Simulation summary

Compound  Symmetry  System  Functional  Remark  Result
Sr2Sn(Se4)(OH)6·6H2O  P-1  (010) surface plane, top layer H, then half a layer of O and H  r2SCAN+rVV10  -  direction-averaged surface stress (tensile positive) 0.2 N/m
kappa-Mo4Zr9B  -  (0001) surface plane, top layer half a layer of Mo, then 3 Zr  r2SCAN  -  Mo surface-atom displacement along the outward normal, referenced to the slab center -0.33 angstrom
monoclinic hafnium oxide  -  N_O–F_i pair  HSE06  N_O–F_i(0) can rearrange into a lower defect; N_O–F_i can rearrange into a lower defect; the host may rearrange around F_i(0); F_i can rearrange into a lower defect  binding energy E_b for neutral pair from neutral constituents (energy released on pairing) 1.95 eV
SnCdAsP  I212121  Sb_Sn defect  r2SCAN+rVV10 with HSE06 band edges  -  (+/0) CTL above the VBM 0.74 eV; (+/0) CTL below the CBM 0.01 eV